DFT results

Task: estimate the DFT-PBEsol result for O$_9$Pb$_3$Ti$_2$Zr (Pm) (+2.25% biaxial strain in the (001) plane, other dimensions held) (remark: doubtful).
Answer: hole conductivity effective mass (directional harmonic mean) 0.580 m0

Q: What does PBE+D4 give for GaAl3N4 (Pm) (+1% biaxial strain in the (010) plane)?
A: The hole conductivity effective mass (directional harmonic mean) is 0.714 m0.

Task: estimate the DFT-PBEsol result for InSc2AlN4 (P-4m2) (remark: doubtful).
Answer: hole conductivity effective mass (directional harmonic mean) 5.978 m0

Q: What does BLYP give for AgNbO3 (Pm-3m) (on the lattice of NaNbO3) (remark: doubtful: the differences between the cells may be largely numerical noise or rounding)?
A: The hole conductivity effective mass (directional harmonic mean) is 1.642 m0.

Q: What does WC give for O$_4$SiSn (I$\bar{4}$) (+1% biaxial strain in the (110) plane) (remark: doubtful)?
A: The hole conductivity effective mass (directional harmonic mean) is 4.829 m0.

Q: What does GLLB-SC give for C$_8$Si$_7$Zr (P3m1)?
A: The hole conductivity effective mass (directional harmonic mean) is 0.422 m0.

Task: estimate the rev-vdW-DF2 result for WMo2S4Se2 (P3m1) (+2.25% uniaxial strain along [1-100]).
Answer: hole conductivity effective mass (directional harmonic mean) 0.866 m0, energy difference ΔE with respect to the unstrained lattice 5.460 meV atom⁻¹ and σ (uniaxial, tension positive) 4.196 GPa

Task: estimate the mBJ result for Pb$_4$S$_3$Se (P2/c) (remark: doubtful).
Answer: hole conductivity effective mass (directional harmonic mean) 0.190 m0

Task: estimate the DFT-PBE result for 2H-GaP (+1.6% uniaxial strain along [11-20]).
Answer: hole conductivity effective mass (directional harmonic mean) 0.226 m0, energy difference ΔE with respect to the unstrained lattice 2.083 meV atom⁻¹ and σ (uniaxial, tension positive) 1.989 GPa
In experiments on unstrained GaP (F-43m), the hole mass is 0.6 m_e (single value).

Q: What does DFT-PBEsol give for BaBeSe$_2$ (P3m1)?
A: The hole conductivity effective mass (directional harmonic mean) is 0.707 m0.

Task: estimate the DFT-r2SCAN result for BaO$_6$SrTi$_2$ (P4/mmm) (-2.4% uniaxial strain along [100]) (remark: doubtful).
Answer: hole conductivity effective mass (directional harmonic mean) 1.185 m0

Q: What does DFT-PBEsol give for TiO2 (R-3m) (remark: doubtful)?
A: The hole conductivity effective mass (directional harmonic mean) is 1.290 m0.
As measured, TiO2 (anatase, I41/amd) has a hole mass of 0.8 m_e.

Task: estimate the mBJ result for Al$_2$LaO$_{12}$Sc$_5$ (Cm).
Answer: hole conductivity effective mass (directional harmonic mean) 2.748 m0

Q: What does DFT-PBE give for Ga$_2$InO$_6$Sc (R3) (-0.75% biaxial strain in the (0001) plane) (remark: doubtful)?
A: The hole conductivity effective mass (directional harmonic mean) is 1.924 m0.

Task: estimate the PBE+D3(BJ) result for AgAu$_3$O$_2$ (R$\bar{3}$m).
Answer: hole conductivity effective mass (directional harmonic mean) 0.309 m0

Q: What does DFT-PBE give for In2Al3N5 (R-3m) (-1.2% biaxial strain in the (0001) plane)?
A: The hole conductivity effective mass (directional harmonic mean) is 0.705 m0, the energy difference ΔE with respect to the unstrained lattice is 5.059 meV atom⁻¹ and the avg. in-plane stress (+ = tension) is -6.505 GPa.